Simulation summary

We ran r²SCAN+rVV10//rev-vdW-DF2 on RhF6* → RhF5* + F* on Rh(111) already carrying 9.9 × 10¹⁴ O adatoms/cm² (1.01 nm² cell) (remark: the same calculation in rev-vdW-DF2 missed its lab check on clean surfaces' barriers; the barrier may be too high, as the path starts above the reactants' lowest state; the energy of spin polarization is rev-vdW-DF2's; the layer rearranges into a higher form than its reference, and a lower one may exist; the search may have missed a lower arrangement of the layer; no saddle was found on the path; the slab's lower magnetic state isn't used; it binds differently on the clean surface) and found that its coverage-induced shift of the proposed path's energy maximum (vs. clean surface, gas-phase reference) is 2.78 eV.